Mn₃Mo₃O₈ [R3m, #160] | r2SCAN meta-GGA | formation energy: -1.97 eV/atom
H₃Zr [Fm-3m, #225] | DFT (PBE) | atomic volume: 7.1 Å3/atom
B₂Co₃Ti [P6/mmm, #191], NM calculation | r2SCAN meta-GGA | mass density: 7.12 g/cm^3 | cohesive energy (E_coh): 5.57 eV/atom | density of states at the Fermi level: 0.63 per eV per atom
Cs2K2BeP2 [R-3m] | HSE06 hybrid DFT | calculated minimum direct band gap: 1.84 eV